First-principles data

crystal & space group & case & method & remark & result & measured \\
\hline
BaNi2O7Sn2 & I4/mmm, no. 139 & - & PBEsol+DMFT & not the ground state & largest lasting magnetic moment of any d shell in the paramagnetic regime 1.889 μB; max. d-shell μ_inst 1.918 μB & - \\
VSb4 & C2/c & - & DFT (r2SCAN) & doubtful: it relaxed to a cell whose proportions differ from the given one's by over 8%; without LO-TO splitting & highest optical phonon frequency at Γ 234 cm-1 & - \\
CGe5PbSi & Pmm2, no. 25 & - & PET-OMAD-S (machine-learned potential) & - & bulk modulus B 70 GPa & - \\
wurtzite silicon carbide & - & uniaxially strained by -3% along [0001] & DFT-PBEsol & - & ε(0) 11 & unstrained SiC (α, P63mc): static permittivity 9.7 (298 K, DC) \\
CoNiRh8 & P2/m, no. 10 & - & DFT-PBEsol & - & volume 13 Å³ per atom & - \\
InSTe & Cmcm, no. 63 & P = 4.5 GPa & hybrid DFT (HSE06) & - & volume 24 Å³ per atom & - \\
H5IrSr2 & I4mm, no. 107 & - & DFT-PBEsol & - & Debye temperature from elastic constants 313.6 K & - \\
CoGaIrZn & F-43m, no. 216 & - & AM05 & - & volume 13 Å³ per atom & - \\
MnTeF & P3m1 & on the lattice of MnSeF & hybrid DFT (HSE06) & - & magnetic moment per atom 1.5 μB/atom & - \\
HfN2STi & I4mm, no. 107 & - & PET-OMAD-S (machine-learned potential) & - & elastic modulus C44 4.48 GPa; Poisson's ratio (Voigt–Reuss–Hill average) 0.415 & - \\
ordered In0.6Al0.4As0.6Sb0.4 & R3m, no. 160 & under biaxial strain of +3% in the (10-10) plane, other dimensions fixed & HSE12s+SOC & - & theoretical band gap 0.0 eV & - \\
SrMgZnAl & F-43m & at 1.5 GPa & DFT-PBEsol & - & theoretical band gap 0.0 eV & - \\